Calculated properties

In substituting for Ag in Mo6CoAg (space group Pm-3) (1 in 4) was studied in hybrid DFT (HSE06) (remark: doubtful), where its total magnetic moment per cell equals 11.99 μ_B. Ir substituting for Zn in ZnAl2O4 spinel (space group Fd-3m) (1 in 8) was studied in DFT (r2SCAN), where its total magnetic moment per cell equals 3 μ_B. Within DFT (r2SCAN), a neutral Va_{F} center in HfVF₆ (space group Fm3̄m, no. 225) (32 atoms per supercell) is found to have a total magnetic moment per cell of 13 μ_B and a largest atomic spin magnetic moment of 2.515 μ_B. Within DFT (r2SCAN), a neutral H vacancy (site 1 of 2) in GeSH2 (space group Cm) (36-atom cell) is found to have a total magnetic moment per cell of 1 μ_B and a largest atomic spin magnetic moment of 0.244 μ_B. Within optB86b-vdW, a neutral Vac_{Bi} center in a sheet of Bi₂Sb₂S₃Te₃ (20 atoms per supercell) (remark: doubtful) is found to have a total magnetic moment per cell of 0.220 μ_B and a largest atomic spin magnetic moment of 0.017 μ_B. Within optB88-vdW, N substituting for O (site 7 of 8) in SiO2 (space group P1) (1 in 16) is found to have a total magnetic moment per cell of 1 μ_B and a largest atomic spin magnetic moment of 0.819 μ_B. Within DSH, a Pb_{Cr} center in beta-chromium arsenate (1 out of 8) is found to have a total magnetic moment per cell of 20 μ_B and a largest atomic spin magnetic moment of 2.955 μ_B. In substituting for Zn in KZnSb (space group P-6m2) (1 in 8) was studied in DFT-PBEsol (remark: doubtful: the moment doesn't fit the electron count, so bands are partly filled on this k-mesh), where its total magnetic moment per cell equals 0.548 μ_B and its largest atomic spin magnetic moment equals 0.047 μ_B. Within r2SCAN+D3(BJ)-ATM, a Ga_{Ge} center in YZnGeN₃ (space group Cc, no. 9) (1 out of 6) is found to have a total magnetic moment per cell of 1 μ_B and a largest atomic spin magnetic moment of 0.376 μ_B. A neutral Oᵢ center in Ba₃HfFe₂O₉ (space group P3̄m1, no. 164) (30 atoms per supercell) was studied in DFT (r2SCAN), where its total magnetic moment per cell equals 16 μ_B and its largest atomic spin magnetic moment equals 3.447 μ_B. Au substituting for Si in 2H-SiC (space group P63mc) (1 in 36) was studied in DFT (r2SCAN) (remark: doubtful), where its total magnetic moment per cell equals 3 μ_B. Within DFT-PBEsol, a neutral Crᵢ center in LiSrCrF₆ (space group P312, no. 149) (27 atoms per supercell) is found to have a total magnetic moment per cell of 15 μ_B and a largest atomic spin magnetic moment of 2.861 μ_B.